According to vdW-DF2, the (11-20) surface plane of trigonal ZnHfN2 [P3m1] (film thickness 8.1 Å) has an ionization potential (IP) of 4.45 eV. According to vdW-DF-cx, a neutral V vacancy in VMoC [P3m1] (27-atom cell) has a N(E) within ~0.4 eV of EF of 0.588 states/eV per atom.